Simulation summary

monoclinic HfO2, complex of H at an interstitial site and H at an interstitial site, charge +1, spin 1/2, about C1 symmetry, nucleus: H with 1 O at 0.98 Å and 1 Hf at 2.37 Å, part of the defect, 2.37 Å from the atom with the most spin | HSE06 (remark: this charge is never the stable one) | ¹H principal hyperfine coupling constant (smallest in magnitude): 4.32 MHz | median-magnitude eigenvalue of A(¹H): 5.38 MHz | ¹H HFC Azz (principal value of largest magnitude): 11.1 MHz
niobium at the Σ13 (431)[-111] symmetric tilt boundary of body-centered cubic Mo, solute coverage of one atom per 1.01 nm² | r²SCAN (remark: not checked against measurements) | ΔE_seg,FS from substitutional bulk Mo, minimum-energy site on either fracture surface, negative if bound: -0.18 eV
α-cristobalite SiO2(101) with 4.9 single silanols per nm², etch step (*O)SiF3 + H2S(g) → *OH + SiF3(SH)(g) (H2S breaking the last Si-O back bond; once the site has reacted with 2 HF), 1.63 nm² cell | HSE06-D3(BJ)//r2SCAN+rVV10 | lowest unoccupied energy level of the slab relative to vacuum after the reaction step and removal of any gaseous product: -1.31 eV
Te-for-S substitution in a freestanding 1T-phase SnS2 monolayer | rev-vdW-DF2 (remark: not checked against measurements) | formation enthalpy of the neutral defect relative to solid Te and α-S: 0.72 eV
gaseous Cu(O2CH), name: (formato)copper | PBE0-D3(BJ)//ωB97X-D3(BJ) (remark: not checked against measurements; the double hybrid and the other functionals disagree) | VIE: 9.17 eV | adiabatic IE: 8.80 eV
decomposition of chemisorbed or physisorbed CH3CCHCCH3 to surface-bound CH3CCHCCH2 and H on Al/Rh-terminated RhAl(110) | RPBE//rev-vdW-DF2 (remark: not checked against measurements) | reaction energy for separately adsorbed reactants and products: 0.22 eV
amorphous InGaZnO4 (cooled at 270 K/ps), O atom (neighbours Ga at 1.82 Å (which has 4 O), In at 2.14 Å (5 O), In at 2.20 Å (6 O)), defect-free, quenched sample 4 | r2SCAN ΔSCF (remark: not checked against measurements; a learned potential made the glass) | O 1s core-level shift (CLS) from the mean O binding energy in the pristine film: -0.43 eV
NH2/H-terminated AlN(10-10) (one NH2 on each surface Al, one H on each surface N), band of the umbrella of CH3 bonded to Si (3 modes per cell) at the reacting site after the step N-H* + SiMe3(NMe2) → N-SiMe3* + HNMe2, 0.9 nm² supercell | rev-vdW-DF2 (remark: the product may have lower forms) | intensity-weighted band centre (harmonic): 1234 1/cm
gaseous GeCl(OH)2, name: chlorodihydroxogermanium | ωB97M-V without VV10//ωB97X-D3(BJ) (remark: not checked against measurements) | static isotropic electronic polarizability α_iso: 8.33 Å^3
gaseous OPh, name: phenoxyl radical | ωB97M-V//ωB97X-D3(BJ) (remark: not checked against measurements) | VIE: 8.69 eV | vertical EA: 2.09 eV | negative-ion vertical detachment energy: 2.24 eV
CH2C(CH2)CCH* ⟶ CH2C(CH)CCH* + H* dissociation on the mixed Ru/Si-terminated (110) facet of RuSi (CsCl type) | r2SCAN+rVV10//rev-vdW-DF2 (remark: not checked against measurements) | reaction energy for separately adsorbed reactants and products: 0.23 eV
HfO2/SiO2 on Si(001) (model 2), O atom (bonded to 2 Si at 1.61 to 1.64 Å with an angle of 178°; 2.5 Å into the amorphous SiO2 from the Si/SiO2 interface at the channel's upper face) in a stack | r2SCAN ΔSCF on HSE06 geometries (remark: atoms' shifts narrowly missed their lab check; one small model of the interface) | O 1s BE shift (vs. mean line inside the a-SiO2 on top of the channel): -0.01 eV
H/Ge(110) at a coverage of one H on every top-layer Ge atom, etch step (*Ge)(*GeH)2GeH + H2O(g) → (*GeH)2GeH(OH) + *GeH (H2O breaking the Ge-Ge back bond), 1.36 nm² supercell | HSE06-D3(BJ)//r2SCAN+rVV10 with a ωB97M-V cluster correction (remark: not checked against measurements) | adsorption energy ΔE_ads of the unreacted species (more negative = more strongly bound): -0.13 eV | energy of the product state with respect to the non-interacting reactants: 0.63 eV
dissociation of adsorbed C2H2 into 2 adsorbed CH on Si-terminated IrSi(011) (lattice parameters b < a < c) | rev-vdW-DF2 (remark: this method missed its lab check; a much lower path may exist) | activation barrier relative to the adsorbed reactant: 2.22 eV | ETS − E(gas-phase reactant): -0.03 eV
amorphous In-Ga-Zn-O (In:Ga:Zn = 1:1:2), Ga atom (bonded to 4 O at 1.79 to 1.87 Å), non-defective cell, melt-quench realization 1 | r2SCAN with semicore states (remark: such values missed their lab check; a learned potential made the glass) | C_Q (e²qQ/h) of ⁷¹Ga: 17.2 MHz
zinc-blende AlAs [F-43m], H on As's site, in the growth that favours it most, with chemical potentials relative to the elements of -0.71 eV for H and -1.25 eV for As | r2SCAN with HSE06 band edges (remark: not checked against measurements) | formation energy at the VBM for charge state +2: 1.53 eV | formation energy at the VBM for charge state +1: 2.52 eV | formation energy at the VBM for charge state 0: 3.35 eV | formation energy at the VBM for charge state -1: 5.07 eV | formation energy at the VBM for charge state -2: 7.02 eV | formation energy with the Fermi level at midgap: 3.35 eV